Within r²SCAN, ZrPd7As2 (#139) is found to have an E_form of -0.56 eV atom⁻¹. Within r²SCAN, Hf4SnN3 (#194) is found to have a volumetric mass density of 12.89 g cm⁻³, an energy relative to competing phases of 54 meV/atom, a cohesive energy of the solid of 6.87 eV atom⁻¹ and a total density of states (TDOS) at EF of 0.32 per eV per atom. Hg2Nb2O7 (Fd-3m) was studied in G₀W₀@r2SCAN, where its computed G₀W₀ gap equals 1.85 eV. Experimentally, it has a band gap of 1.8 eV. Within r²SCAN, the (110) surface of Gd2Hg (I4/mmm) is found to have an E_surf of 1.03 J m-2. SrAlSnH (P3m1) was studied in HSE06, where its computed Eg^dir equals 1.65 eV. LiTa6O15 (#26) was studied in r²SCAN, where its E_form equals -2.95 eV atom⁻¹. Sr2SiTe2Se2 (P21/m) was studied in the study of doping limits (r2SCAN, against HSE06's band edges), where its n-type doping limit below the CBM equals 0.888 eV. wurtzite zinc oxide was studied in r²SCAN, where its volumetric mass density equals 5.72 g cm⁻³, its energy relative to competing phases equals -971 meV/atom and its cohesive energy of the solid equals 3.79 eV atom⁻¹. Experimentally, ZnO (P63mc) has a density of 5.61 g/cm³ (theoretical density) and a cohesive energy of 728.18 kJ/mol (standard enthalpy of atomisation at 298 K). DyMo4Tc2Se8 (#2) was studied in r²SCAN, where its V/N equals 20.3 Å³/atom. Mg15Zn8GeSe16S8 (#1) was studied in r2SCANh, where its V/N equals 24.0 Å³/atom. KNbO3 (potassium niobate) (#38) was studied in HSE06, where its computed E_gap equals 3.34 eV. Within r²SCAN, Ba4Nb3O10 (#139) is found to have a B0 of 149 GPa. Ba4In6O13 (010) (#45) (against: water) was studied in r2SCAN+rVV10, where its ionization energy (IE) calculated with a semilocal XC functional equals 5.34 eV and its electron affinity χ from a semilocal functional equals 4.52 eV. Within rev-vdW-DF2, ZrSe5 (041) (#63) is found to have an E_surf of 0.26 J m-2. Mn4GeP (#62) was studied in r²SCAN, where its V/N equals 13.9 Å³/atom. Within r²SCAN, MoRh2 (311) (#63) is found to have a work function Φ of 4.77 eV.